According to Boltzmann transport at a constant relaxation time (r2SCAN's bands fitted to HSE06's, with spin-orbit coupling), rhombohedral SnSb2Te4 (space group R-3m) (temperature: 600, bands: hse06) has a S (undoped, T = 600 K) of 81 μV K⁻¹.

At the r2SCAN+rVV10 level, tetragonal Ta2W3Ge2Si8 (001) (space group I4/mmm) shows a surface energy per unit area of 1.74 J/m².

According to DFT (PBEsol), rhombohedral YTh3C2As2 (space group R-3m) has an E_form of -0.87 eV/atom.

At the HSEsol level, triclinic CsYSnS4 (space group P-1) (remark: without LO-TO splitting) shows a top zone-centre optical mode of 318 cm⁻¹.

At the hybrid DFT (HSE06) level, tetragonal BaAg2SiTe4 (space group I-42m) shows a theoretical smallest direct gap of 0.61 eV.

At the r2SCAN+U level, inverse spinel NiGa2O4 (space group Imma) shows a phonon mean free path at 50% cumulative lattice thermal conductivity at 300 K (BTE, r2SCAN+U) of 247.9 nm and a relative weight of four-phonon processes in the scattering of heat-conducting phonons at 300 K (r2SCAN+U Boltzmann transport) of 3.0 %.

According to r2SCAN+rVV10, the (001) surface of beta-GeS2 (space group P21/c) has a surface energy per unit area of 0.10 J/m².

According to DFT (r2SCAN), monoclinic AgNiCoO4 (space group P21) has an E_form of -0.96 eV/atom.